compound  space group  system  functional  isotropic ¹¹B hyperfine coupling constant [MHz]  axial part b of the boron-11 hyperfine tensor (where A∥ = a + 2b) [MHz]  Voronoi spin population of the atom [electrons]
boron nitride (BN)  F-43m  vacancy-vacancy pair (Vac_{N}–Vac_{B}), charge +2, spin 1, about C3v symmetry, nucleus: B with 4 N at 1.53 to 1.58 Å, 1.53 Å from the atom with the most spin, mean of 3 alike  PBEsol on HSE06 geometries  -5.91  0.99  -0.002